rhodium silicide (space group Pnma, no. 62), one Br atom captured by the Rh monovacancy, Br next to 6 Si and 1 Rh, including the vacancy's formation, Br taken from HBr with release of H2, removed Rh referred to the pure element | DFT (r2SCAN) (remark: not checked against measurements) | solution energy (without zero-point energy): 5.68 eV | solution energy (with zero-point energy): 5.69 eV
molybdenum interstitial in amorphous WO₃, charge +6, Fermi level at mid-gap, mean over cells' lowest sites | HSE06 on r2SCAN geometries (remark: not checked against measurements; a learned potential made the glass; the glass settled further in some cells) | solution energy (against a free Mo atom): -14.75 eV
niobium disilicide (space group P6₂22, no. 180), point defect Ru_{Nb} | DFT (r2SCAN) (remark: not checked against measurements) | solution energy (against bulk Ru and bulk Nb): 0.85 eV
cobalt disilicide (space group Fm3̄m, no. 225), point defect Feᵢ | optB86b-vdW on r2SCAN geometries (remark: not checked against measurements) | solution energy (against bulk Fe): -0.70 eV